Calculated properties

crystal	symmetry	case	theory	remark	result	experiment
Cu₂HfS₃ (copper hafnium sulfide)	P2₁/m	-	r2SCAN meta-GGA	doubtful	m_e* 1.00 m_0	-
Au (gold)	R-3m	(0001) face, 7.1 Å film	r2SCAN+SOC	-	theoretical bandgap energy 0.00 eV	bulk Au (Fm-3m): band gap = 0 eV (a metal, no gap)
Au-Ag-Sn compound Au₅Ag₆Sn	Immm	(001) face, 18.4 Å film	r2SCAN meta-GGA	doubtful	density of electronic states g(E) within roughly 0.2 eV on either side of the Fermi level 0.295 states/eV per atom	-
CuAl₂Se₄ (copper aluminum selenide)	I-42m	(101) face, 14.3 Å film	HSE06 hybrid DFT	-	density of electronic states g(E) within roughly 0.2 eV on either side of the Fermi level 0.523 states/eV per atom	-
BaMnRuP₂ (barium manganese ruthenium phosphide)	I-4m2	(100) face, 5.8 Å film	WC	-	density of electronic states g(E) within roughly 0.2 eV on either side of the Fermi level 0.698 states/eV per atom; spin polarization around the Fermi energy -39.17 %; max. atomic spin moment m_s 3.096 Bohr magnetons	-
RhCu5	P4/mmm	(110) surface, 11.0 Å film	r2SCAN+SOC	-	density of electronic states g(E) within roughly 0.2 eV on either side of the Fermi level 0.716 states/eV per atom	-
tetragonal strontium titanate	-	Ba_Sr center, 1 in 8	BEEF-vdW	-	substitution energy E_sub 0.27 eV	-
Ge1 Mn4 S8 (001) surface	F-43m	13.9 Å film	DFT (PBEsol)	-	density of electronic states g(E) within roughly 0.2 eV on either side of the Fermi level 0.415 states/eV per atom; spin polarization around the Fermi energy 53.20 %; max. atomic spin moment m_s 1.396 Bohr magnetons	-